Computed values

When amorphous Al0.89La0.11O0.704N0.531 is calculated with r²SCAN+rVV10 (remark: a learned potential made the glass), the constant-volume specific heat (harmonic approximation, 100 K) is 0.191 J g⁻¹ K⁻¹, the constant-volume specific heat (harmonic approximation, 150 K) is 0.329 J g⁻¹ K⁻¹, the constant-volume specific heat (harmonic approximation, 200 K) is 0.451 J g⁻¹ K⁻¹, the constant-volume specific heat (harmonic approximation, 250 K) is 0.552 J g⁻¹ K⁻¹, the constant-volume specific heat (harmonic approximation, 300 K) is 0.631 J g⁻¹ K⁻¹ and the constant-volume specific heat (harmonic approximation, 400 K) is 0.740 J g⁻¹ K⁻¹.